tetragonal ordered YSe₀.₈S₀.₂ [I4/mmm] by r²SCAN -> reflectance at 450 nm 25 %, reflectance at 550 nm 61 %, reflectance at 633 nm 74 %, reflectance at 650 nm 75 %
tetragonal TiVMn₂ [P4/mmm] by r²SCAN -> electronic DOS at the Fermi energy 0.79 per eV per atom
rhombohedral K₃SbSe₄ [R3c] by r²SCAN+rVV10 -> effective mass of electrons 0.77 mₑ
orthorhombic Mg₈IrAg₂ [Immm] by r²SCAN -> ratio of absorption cross-section to particle volume for a small sphere suspended in water at wavelengths of 400 to 700 nm 17 μm²/μm³, ratio of absorption cross-section to particle volume for a small sphere suspended in water at wavelengths of 700 to 1350 nm 4.1 μm²/μm³
L21 Ni₂ZrIn by r²SCAN -> electron occupation of the 3d subshell per nickel atom 8.9, Ni 3d-band center vs. E_F (occupied states) -1.94 eV, electron occupation of the 4d subshell per zirconium atom 3.2, Zr 4d-band center vs. E_F (occupied states) -2.65 eV, electron occupation of the 5s subshell per indium atom 1.2, In 5s-band center vs. E_F (occupied states) -6.80 eV
ZrGaSi [Cmcm] by r²SCAN -> Zr 4d partial density of states at the Fermi level per eV per Zr atom 0.77, Ga 4s partial density of states at the Fermi level per eV per Ga atom 0.022, Ga 4p partial density of states at the Fermi level per eV per Ga atom 0.27, Si 3p partial density of states at the Fermi level per eV per Si atom 0.083
orthorhombic MgFeGe₂ [Cmcm] by r²SCAN -> Fe 3d partial density of states at the Fermi level per eV per Fe atom 0.53, Ge 4s partial density of states at the Fermi level per eV per Ge atom 0.018, Ge 4p partial density of states at the Fermi level per eV per Ge atom 0.26
tetragonal SrCa₂YbSb₂O [I4mm] by r²SCAN+rVV10 -> plasma frequency 0.51 eV, v_F,rms 2.00 ×10⁵ m/s, ρ_0 × λ 720 ×10⁻¹⁶ Ω m², minimum plasma frequency 0.23 eV, ω_p,max 0.60 eV, ρ_0λ along the best axis 531 ×10⁻¹⁶ Ω m²